1. CoNiSi4 (space group P4/nmm): MACE-MPA-0 (machine-learned potential) atomic volume 13.2 Å^3/atom
2. cubic BaMoO3, under 2 GPa: GGA-PBEsol atomic volume 12.8 Å^3/atom